| Crystal | Symmetry | Method | Remark | Result |
|---|---|---|---|---|
| LiAgCrO4 | I-4 | MACE-MPA-0 (machine-learned potential) | - | C44 11.98 GPa; Hill-averaged Poisson ratio 0.373; speed of sound (longitudinal, polycrystalline) 3.532 km/s; transverse acoustic velocity v_T in polycrystalline form 1.587 km/s; elastic Debye temperature θ_D 213.2 K |
| ordered W0.75Mo0.25S1.75Te0.25 | P3m1 | SOGGA | doubtful: it includes the strain energy of another functional's geometry | formation enthalpy -0.80 eV per atom |